First-principles data

Compound & Space group & System & Method & Remark & Result \\
\hline
O$_9$Sr$_3$Ta$_2$Ti & P$\bar{3}$m1, #164 & -1.6% uniaxial strain along [11-20] & r²SCAN & - & volume 12.7 Å³ per atom \\
OsPd$_4$Sc$_5$ & P4/mmm, #123 & - & SevenNet-l3i5 (machine-learned potential) & - & volume 17.9 Å³ per atom \\
Co3Pd & Pmmn & - & PBEsol & - & volume 11.6 Å³ per atom \\
GdNiIn4Ge2 & R-3m, no. 166 & - & MACE-MPA-0 (machine-learned potential) & - & shear modulus (Hill average) 30.24 GPa; Young's modulus (Hill average) 78.08 GPa; elastic constant C11 108.4 GPa; elastic constant C12 44.31 GPa; elastic constant C13 42.10 GPa; elastic constant C33 88.93 GPa \\
NbPt5Cu2 & I4/mmm & - & MS-PBEl & doubtful: the average over energy may be far from the value at the Fermi level itself, and can even change the other way & density of states within about 0.2 eV of the Fermi level 0.494 states/eV per atom \\
AlAu$_4$GaLa$_2$Zn$_2$ & C222, #21 & - & HSE06 & doubtful: the k-mesh, or the interpolation on it, may be too coarse & density of states within about 0.2 eV of the Fermi level 0.538 states/eV per atom \\
AuCsSe$_2$ & P4/mbm, #127 & at 1 GPa & PBEsol & - & mean electron mass 0.50 electron masses \\
C$_4$MoV$_5$ & P4/m, #83 & - & SevenNet-l3i5 (machine-learned potential) & - & lowest optical phonon at the zone centre (negative if imaginary) 56.63 cm⁻¹ \\